According to PBEsol on HSE06 geometries, a substitutional Ta impurity at the Al site in aluminium nitride (charge 0, spin 1, about C3v symmetry, nucleus: Al with 4 N at 1.87 to 1.92 Å, 2.88 Å from the atom with the most spin, mean of 3 alike) (remark: the isotropic part lacks core polarization) has a ²⁷Al Fermi contact coupling A<sub>iso</sub> of 15.4 MHz and a ²⁷Al dipolar hyperfine coupling b (A<sub>∥</sub> = a<sub>iso</sub> + 2b) of -0.19 MHz.
At the r²SCAN+rVV10 level, the rock-salt phase of Al<sub>0.75</sub>Sc<sub>0.25</sub>N containing 4.17 at.% Hf (cation basis) and 4.17 at.% C (anion basis) (cell and ions relaxed to zero stress, single Al<sub>34</sub>Sc<sub>12</sub>Hf<sub>2</sub>C<sub>2</sub>N<sub>46</sub> SQS cell) (remark: this method missed its lab check) shows a relative energy with respect to the wurtzite phase of 156.9 meV per formula unit.
According to HSE06 (relaxed in HSE06), a-InGaZnO (In:Ga:Zn = 4:1:1) with one O atom replaced by N (Fermi level at the CB minimum, reservoirs ½N<sub>2</sub> and ½O<sub>2</sub>) (remark: a learned potential made the glass; not checked against measurements, and a related check on crystals missed) has a site-to-site standard deviation of the formation energy in charge state +1 of 0.39 eV.
According to DFT (PBEsol), the band of the antisymmetric C-H stretch of CH2 bonded to C and Ru (2 modes per cell) at the reacting site after the step O-H* + Ru(EtCp)(dmpd) → O-Ru(dmpd)* + EtCpH (dmpd = 2,4-dimethylpentadienyl) on α-cristobalite SiO<sub>2</sub>(101) surface with 4.9 single silanol groups per nm² (1.6 nm² per periodic cell) (remark: not checked against measurements; the product may have lower forms) has an IR intensity per cell with the field normal to the surface of 2.7 km/mol.
According to PBEsol on HSE06 geometries, a substitutional Lu impurity at the Hf site in baddeleyite-type hafnium dioxide (charge 0, spin 1/2, about C1 symmetry, nucleus: O with 2 Hf at 2.11 to 2.21 Å and 1 Lu at 2.25 Å, with the most spin) (remark: a lower, rearranged state exists) has a ¹⁷O hyperfine coupling (A<sub>xx</sub> + A<sub>yy</sub> + A<sub>zz</sub>)/3 of -16.8 MHz, a ¹⁷O dipolar hyperfine coupling T (A∥ = a<sub>iso</sub> + 2T) of -66.8 MHz, a ¹⁷O C<sub>Q</sub> of -7.20 MHz and a ∫(ρ↑ − ρ↓) dV over the atom's Voronoi cell of 0.455 electrons.
According to DFT (r2SCAN), the Be-N pair (Be<sub>In</sub>–N<sub>P</sub>) in indium(III) phosphide (charge +2, Cs symmetry, atom: the defect's Be, with 1 N and 2 P as neighbours) has a single-atom spring constant k<sub>max</sub> along the stiffest direction with all other atoms clamped of 22.5 eV/Å², an on-site force constant along the intermediate principal axis (all other atoms fixed) of 8.96 eV/Å² and a self-force constant along the softest principal axis with the rest of the lattice frozen of 3.82 eV/Å².
According to DFT (PBEsol), the band of the scissor of AsH2 bonded to Si (one mode per cell) at the reacting site after the step AsH3(g) → AsH2* + H* (at neighbouring atoms of two dimers in one row (bare Si and bare Ge)) on silicon (001) (clean, 2x1 reconstruction) (2.4 nm² per periodic cell) (remark: not checked against measurements; the product may have lower forms) has an IR intensity per cell with the field normal to the surface of 0.2 km/mol.
According to DFT (r2SCAN), the C-Ga pair (C<sub>As</sub>–Ga<sub>As</sub>) in gallium(III) arsenide (charge -1, Cs symmetry, local vibrational mode: the 2nd highest of 3) (remark: the structure may be metastable in r2SCAN; a nearby empty level may soften the modes too much; may depend on the cell's size and k-points) has a harmonic isotope shift ν(¹³C) − ν(¹²C) for substitution of the defect C atom of -20.7 1/cm.